Simulation summary

Q: What does r2SCAN meta-GGA give for CaPdCu (#74)?
A: The net magnetization is 0.0 μB per atom.

Q: What does r2SCAN meta-GGA give for stillwellite-type CaBPO₅?
A: The net magnetization is 0.0 μB per atom.

Task: estimate the r2SCAN meta-GGA result for Co₈Rh₁₅MoS₃₂ (#166) (remark: the magnetic order is undecided).
Answer: net magnetization 0.1 μB per atom

Task: estimate the HSE06 hybrid DFT result for Al₂Te₄O₁₁ (#14).
Answer: net magnetization 0.0 μB per atom

Task: estimate the r2SCAN+rVV10 result for YAl (#63) (remark: the magnetic order is undecided).
Answer: net magnetization 0.2 μB per atom

Task: estimate the r2SCAN+U result for CrTiSbO₆ (#102).
Answer: net magnetization 0.0 μB per atom

Task: estimate the DFT-LDA result for Ti₂MoIr (#225).
Answer: net magnetization 0.0 μB per atom

Q: What does r2SCAN+U+rVV10 give for Ni₄ScSb₃O₁₂ (#1)?
A: The net magnetization is 0.0 μB per atom.

Q: What does r2SCAN meta-GGA give for chalcopyrite CuInS2 (I-42d)?
A: The net magnetization is 0.0 μB per atom.

Task: estimate the r2SCAN meta-GGA result for Y2CuAg (P4/mmm).
Answer: net magnetization 0.0 μB per atom

Q: What does r2SCAN+U give for Cu32MgHg15O64 (I-4)?
A: The net magnetization is 0.0 μB per atom.

Q: What does HSE06 hybrid DFT give for La8Sc7CrO24 (P-1) (remark: the magnetic order is undecided)?
A: The net magnetization is 0.1 μB per atom.

Task: estimate the r2SCANh result for Sr₂AgO₃ (#71).
Answer: net magnetization 0.0 μB per atom

Task: estimate the r2SCAN meta-GGA result for Ti₃TcZn₂ (#123) (remark: the magnetic order is undecided).
Answer: net magnetization 0.0 μB per atom

Q: What does r2SCAN+rVV10 give for Mg(BF₄)F (#15)?
A: The net magnetization is 0.0 μB per atom.

Task: estimate the r2SCAN+rVV10 result for metacinnabar (HgS).
Answer: net magnetization 0.0 μB per atom